Simulation summary

We ran r2SCAN ΔSCF on r2SCAN+rVV10 geometries on a C atom (bonded to 3 H and C; 2.4 Å above the adsorbate-free surface's top heavy atom) of intact adsorbed C2H6 on Ru(0001), with a quarter layer of O in hcp hollows (2×2) (coverage 0.99 per nm²) and found that its C 1s core-electron binding energy (CEBE) from E_F on a scale anchored to one measured line is 284.37 eV. We ran r2SCAN ΔSCF on r2SCAN+rVV10 geometries on a surface C atom (bonded to 3 H, and to N of the adsorbate; 1.6 Å below the adsorbate-free surface's top heavy atom) beside reacted NF3 (split into CH3F2N (with CH3 from the slab, with no bond to the surface) and F (on Si)) on (101) surface of α-cristobalite SiO2 bearing 2.4 trimethylsiloxy and 2.4 OH groups per square nanometer (adsorbed at an areal density of 0.61/nm²) (remark: its lab check passed, but had no case like this; one of several forms of this termination; other products may be lower) and found that its C 1s BE (vs. E_vac of the adsorbate-free surface, one-point calibration to experiment) is 290.65 eV. When a C atom (bonded to 2 H, O and C; one of 3 alike) of gaseous triethoxyphosphine (P(OEt)3) (isolated gas-phase molecule) is calculated with r2SCAN ΔSCF on r2SCAN+rVV10 geometries, the C 1s XPS binding energy on the vacuum scale with single-line experimental calibration is 292.12 eV, the C 1s chemical shift referenced to the carbon atom bonded to 4 H in the free CH4 molecule is 1.28 eV, the C 1s XPS shift due to initial-state effects, relative to C with 4 bonded H neighbors in CH4 vapor is 2.05 eV and the C 1s BE shift due to final-state effects, referenced to C with 4 bonded H neighbors in CH4 vapor is -0.77 eV. When a C atom (in C14H17Ru; bonded to H, 2 C and Ru, and to Ir of the surface) of the adsorbed product of the step Ru(EtCp)2 → C14H17Ru* + H* (Ru(EtCp)2 dissociates at a C-H bond of an ethyl's CH3) on bare Ir(111) (coverage 0.98 per nm²) is calculated with PBEsol ΔSCF on r2SCAN+rVV10 geometries (remark: its lab check passed, but had no case like this; the product may have lower forms), the C 1s core-electron binding energy (CEBE) from E_F on a scale anchored to one measured line is 284.63 eV.